Calculated properties

BeTe (space group Fm-3m) / r2SCAN+D3(BJ) / density of electronic states g(E) within roughly 0.2 eV on either side of the Fermi level 0.274 states/eV per atom / mean Fermi speed 6.903 10⁵ m/s / energy difference ΔE with respect to the zincblende phase 562.9 meV/atom
YMn₂Hg (space group R3m) / AM05 (remark: doubtful: a missing or small moment may come from starting with too little spin, or none) / density of electronic states g(E) within roughly 0.2 eV on either side of the Fermi level 1.107 states/eV per atom / mean Fermi speed 1.885 10⁵ m/s / largest atomic spin magnetic moment 0.000 μ_B